Simulation summary

compound & symmetry & theory & remark & ΔEf [eV/atom] \\
\hline
Pb2CoWO6 & C2/m & WC & doubtful: it includes the strain energy of another functional's geometry & -1.58 \\
Cr2Ir3Pt3 & Fmmm & PET-OMat-S (machine-learned potential) & - & -0.17 \\
Mo2VSe6 & C2/m & SevenNet-l3i5 (machine-learned potential) & doubtful: it includes the strain energy of another functional's geometry & -0.55 \\
Au3InSbBi & P21/m & DFT-HSE06 & doubtful: it includes the strain energy of another functional's geometry & -0.05 \\
WIrCo2 & Cmcm & DFT-PBEsol & - & -0.23 \\
tetradymite (Bi2Te2S) & R-3m & r2SCAN+D3(BJ) & - & -0.36 \\
Mn2CrGeS6 & R3 & DFT-PBEsol & - & -0.55 \\
LaCoAs & I41md & SevenNet-l3i5 (machine-learned potential) & - & -0.88 \\
VCu & Pm-3m & DFT-r2SCAN & - & 0.29 \\
calcium indate & I4/mmm & DFT-HSE06 & doubtful: it includes the strain energy of another functional's geometry & -1.86 \\
Sc4In2AlN7 & I4mm & revTPSS & doubtful: it includes the strain energy of another functional's geometry & -1.19 \\
Co5Pd3 & Pmm2 & DFT-PBEsol & - & 0.08 \\
BaPtBiO6 & P-31c & DFT-PBEsol & - & -1.31 \\
In4NAs3 & Pmm2 & DFT (LDA) & doubtful: it includes the strain energy of another functional's geometry & -0.15 \\
SrIn4Ge3 & P4/mmm & DFT-PBEsol & - & -0.12 \\
SrCaY4O8 & Amm2 & MS-PBEl & doubtful: it includes the strain energy of another functional's geometry & -3.32 \\
MgLiCuSnSTe3 & P1 & DFT-HSE06 & - & -0.68 \\
Rb2NaSmCl6 & Fm-3m & DFT-PBEsol & - & -2.02 \\
Ruddlesden-Popper Sr2SnO4 & I4/mmm & DFT-r2SCAN & - & -2.67 \\
NbPtS3Se & P3m1 & DFT-HSE06 & doubtful: it includes the strain energy of another functional's geometry & -0.72 \\
Hg4ZnSeTe4 & R3m & DFT-r2SCAN & - & -0.26 \\
Al2CS & R-3m & r2SCAN-L & - & -0.49 \\
MgZn5 & P-62m & PET-OMat-S (machine-learned potential) & - & -0.04 \\
SrAg2Al3 & P6/mmm & PBEsol+D3(BJ) & - & -0.30 \\